Computed values

PET-OMAD-S (machine-learned potential) gives Sc₃Pd₂Al₄ (P6̄) a shear modulus (Hill average) of 35.33 GPa, a Young's modulus (Hill average) of 94.16 GPa, an elastic constant C11 of 156.2 GPa, an elastic constant C12 of 53.02 GPa, an elastic constant C13 of 89.97 GPa and an elastic constant C33 of 90.97 GPa.